When Cu1 In1 Y2 [P4/mmm] is calculated with DFT-r2SCAN, the interband part of Im ε(ω) at a photon energy of 0.5 eV is 24, the interband part of Im ε(ω) at a photon energy of 0.75 eV is 16, the interband part of Im ε(ω) at a photon energy of 1 eV is 16, the interband part of Im ε(ω) at a photon energy of 1.25 eV is 21, the interband part of Im ε(ω) at a photon energy of 1.5 eV is 21 and the interband part of Im ε(ω) at a photon energy of 2 eV is 17.

We ran DFT-r2SCAN on Eu3 Ga5 [Cmcm] and found that its interband part of Im ε(ω) at a photon energy of 3 eV is 18 and its interband part of Im ε(ω) at a photon energy of 5 eV is 5.9.

When Ca4 In2 O1 [I4_1/amd] is calculated with DFT-r2SCAN, the interband part of Im ε(ω) at a photon energy of 3 eV is 12 and the interband part of Im ε(ω) at a photon energy of 5 eV is 3.8.

We ran DFT-r2SCAN on ZrMnGa2 [P4/mmm] and found that its interband part of Im ε(ω) at a photon energy of 3 eV is 15 and its interband part of Im ε(ω) at a photon energy of 5 eV is 11.

When Bi2 Cu2 O4 Sc1 Te2 [I4/mmm] is calculated with r²SCAN+rVV10, the interband part of Im ε(ω) at a photon energy of 0.5 eV is 3.7, the interband part of Im ε(ω) at a photon energy of 0.75 eV is 3.3, the interband part of Im ε(ω) at a photon energy of 1 eV is 4.0, the interband part of Im ε(ω) at a photon energy of 1.25 eV is 5.1, the interband part of Im ε(ω) at a photon energy of 1.5 eV is 2.9 and the interband part of Im ε(ω) at a photon energy of 2 eV is 1.8.

We ran DFT-r2SCAN on Ba2 Rh5 Si4 [Fmmm] and found that its interband part of Im ε(ω) at a photon energy of 0.5 eV is 63, its interband part of Im ε(ω) at a photon energy of 0.75 eV is 24, its interband part of Im ε(ω) at a photon energy of 1 eV is 17, its interband part of Im ε(ω) at a photon energy of 1.25 eV is 18, its interband part of Im ε(ω) at a photon energy of 1.5 eV is 18 and its interband part of Im ε(ω) at a photon energy of 2 eV is 13.

When Ga3 Ir1 Sc4 [Pmm2] is calculated with DFT-r2SCAN, the interband part of Im ε(ω) at a photon energy of 0.5 eV is 69, the interband part of Im ε(ω) at a photon energy of 0.75 eV is 57, the interband part of Im ε(ω) at a photon energy of 1 eV is 29, the interband part of Im ε(ω) at a photon energy of 1.25 eV is 24, the interband part of Im ε(ω) at a photon energy of 1.5 eV is 20 and the interband part of Im ε(ω) at a photon energy of 2 eV is 15.

When Ge1 Pt5 V1 [P4/mmm] is calculated with DFT-r2SCAN, the interband part of Im ε(ω) at a photon energy of 0.5 eV is 31, the interband part of Im ε(ω) at a photon energy of 0.75 eV is 31, the interband part of Im ε(ω) at a photon energy of 1 eV is 27, the interband part of Im ε(ω) at a photon energy of 1.25 eV is 29, the interband part of Im ε(ω) at a photon energy of 1.5 eV is 32 and the interband part of Im ε(ω) at a photon energy of 2 eV is 37.

We ran DFT-r2SCAN on Cu5 Ge1 Zn1 [C2/c] and found that its interband part of Im ε(ω) at a photon energy of 0.5 eV is 100, its interband part of Im ε(ω) at a photon energy of 0.75 eV is 54, its interband part of Im ε(ω) at a photon energy of 1 eV is 32, its interband part of Im ε(ω) at a photon energy of 1.25 eV is 21, its interband part of Im ε(ω) at a photon energy of 1.5 eV is 16 and its interband part of Im ε(ω) at a photon energy of 2 eV is 13.

We ran DFT-r2SCAN on Ag2 In3 La1 [Immm] and found that its interband part of Im ε(ω) at a photon energy of 3 eV is 11 and its interband part of Im ε(ω) at a photon energy of 5 eV is 5.2.

We ran DFT-r2SCAN on Al3 Ge4 Sr2 [Cmce] and found that its interband part of Im ε(ω) at a photon energy of 3 eV is 19 and its interband part of Im ε(ω) at a photon energy of 5 eV is 6.7.

We ran DFT-r2SCAN on Ca2 Ga3 Ge1 Pt2 [Cm] and found that its interband part of Im ε(ω) at a photon energy of 0.5 eV is 45, its interband part of Im ε(ω) at a photon energy of 0.75 eV is 31, its interband part of Im ε(ω) at a photon energy of 1 eV is 30, its interband part of Im ε(ω) at a photon energy of 1.25 eV is 24, its interband part of Im ε(ω) at a photon energy of 1.5 eV is 19 and its interband part of Im ε(ω) at a photon energy of 2 eV is 15.

We ran DFT-r2SCAN on Al2 B1 Fe6 [Fm-3m] and found that its interband part of Im ε(ω) at a photon energy of 0.5 eV is 86, its interband part of Im ε(ω) at a photon energy of 0.75 eV is 30, its interband part of Im ε(ω) at a photon energy of 1 eV is 24, its interband part of Im ε(ω) at a photon energy of 1.25 eV is 19, its interband part of Im ε(ω) at a photon energy of 1.5 eV is 22 and its interband part of Im ε(ω) at a photon energy of 2 eV is 17.

When Ag6 Ba1 Ca2 [P6/mmm] is calculated with DFT-r2SCAN, the interband part of Im ε(ω) at a photon energy of 0.5 eV is 46, the interband part of Im ε(ω) at a photon energy of 0.75 eV is 26, the interband part of Im ε(ω) at a photon energy of 1 eV is 16, the interband part of Im ε(ω) at a photon energy of 1.25 eV is 20, the interband part of Im ε(ω) at a photon energy of 1.5 eV is 19 and the interband part of Im ε(ω) at a photon energy of 2 eV is 9.7.

We ran DFT-r2SCAN on Ag9 In1 Mg2 [P4/mmm] and found that its interband part of Im ε(ω) at a photon energy of 0.5 eV is 94, its interband part of Im ε(ω) at a photon energy of 0.75 eV is 25, its interband part of Im ε(ω) at a photon energy of 1 eV is 9.7, its interband part of Im ε(ω) at a photon energy of 1.25 eV is 4.7, its interband part of Im ε(ω) at a photon energy of 1.5 eV is 2.8 and its interband part of Im ε(ω) at a photon energy of 2 eV is 3.4.

When S1 Se2 Si1 Y4 [P2/m] is calculated with DFT-r2SCAN, the interband part of Im ε(ω) at a photon energy of 0.5 eV is 14, the interband part of Im ε(ω) at a photon energy of 0.75 eV is 9.4, the interband part of Im ε(ω) at a photon energy of 1 eV is 6.3, the interband part of Im ε(ω) at a photon energy of 1.25 eV is 4.6, the interband part of Im ε(ω) at a photon energy of 1.5 eV is 4.0 and the interband part of Im ε(ω) at a photon energy of 2 eV is 5.9.